Calculated properties

## orthorhombic RhZrAs (space group Pnma), Cu incorporated on the Rh sublattice, 25% Cu-doped
r2SCAN results
lattice parameter along the a axis: 6.616 Å
length of lattice vector b: 3.923 Å
c: 7.602 Å
avg. dopant–NN distance (12 neighbors): 2.850 Å
per-atom volume change ΔV/V0: -0.384 %

## monoclinic Al6MoNb (space group C2/m), (010) face, 5.8 Å thin film
PBEsol results
net magnetization: 0.00 μB/atom